First-principles data

monoclinic AcCdInO4 in P2_1/c, #14 | r²SCAN | net magnetic moment: 0.0 μB per atom
rhombohedral LaYH4Cl2 in R3m, #160 | r²SCAN+rVV10 | net magnetic moment: 0.0 μB per atom
tetragonal SrMn2SiAs in P4/mmm, #123 | r²SCAN | net magnetic moment: 0.0 μB per atom
Ba3W2O9 in P-3m1 | r²SCAN | net magnetic moment: 0.0 μB per atom
monoclinic TbNbO4 in C2/m, #12 | r²SCAN (remark: 4f moments left out) | net magnetic moment: 0.0 μB per atom
rhombohedral Cs2Au3S2Cl in R-3m, #166 | PBE | net magnetic moment: 0.0 μB per atom
monoclinic TeSe5 in C2, #5 | optB86b-vdW | net magnetic moment: 0.0 μB per atom
triclinic NaGdTiGeO6 in P-1, #2 | r²SCAN+U | net magnetic moment: 0.0 μB per atom
hexagonal CaRh3Si2 in P6/mmm, #191 | r²SCAN | net magnetic moment: 0.0 μB per atom
ScTiPt in Pnma | r²SCAN | net magnetic moment: 0.0 μB per atom
orthorhombic CuFeSiO4 in Imma, #74 | r²SCAN+U (remark: the magnetic order is undecided) | net magnetic moment: 0.0 μB per atom
rhombohedral PdBi in R-3m, #166 | PBE | net magnetic moment: 0.0 μB per atom
triclinic Lu5Ga3O12 in P-1, #2 | HSE06 | net magnetic moment: 0.0 μB per atom
orthorhombic LiCuGe in Cmcm, #63 | PBEsol | net magnetic moment: 0.0 μB per atom
cubic Na2CrReO6 in Fm-3m, #225 | r²SCAN+U | net magnetic moment: 0.0 μB per atom
triclinic Eu4B2O9 in P-1, #2 | r²SCAN (remark: the magnetic order is undecided) | net magnetic moment: 1.6 μB per atom
tetragonal ordered ZnSn0.5Ge0.5N2 in P-42m, #111 | r²SCAN | net magnetic moment: 0.0 μB per atom
orthorhombic LiFeN in Pmn2_1, #31 | r²SCAN | net magnetic moment: 0.0 μB per atom
hexagonal ordered Hf0.75Zr0.25N in P-6m2, #187 | r²SCAN | net magnetic moment: 0.0 μB per atom
orthorhombic TlTi2F7 in Cmmm, #65 | r²SCAN | net magnetic moment: 0.0 μB per atom
orthorhombic SrPt5Si3 in Cmcm, #63 | r²SCAN | net magnetic moment: 0.0 μB per atom
Ni3Ga in Fm-3m | r²SCAN | net magnetic moment: 0.0 μB per atom [lab value: Ni3Ga (Pm-3m): saturation moment per atom = 0.029 μB (doped with 0.1 at.% Fe; printed per Fe atom, magnetization)]
tetragonal LuZnAsO in P4/nmm, #129 | HSE06 | net magnetic moment: 0.0 μB per atom
tetragonal Mn3Al in I4/mmm, #139 | r²SCAN | net magnetic moment: 0.5 μB per atom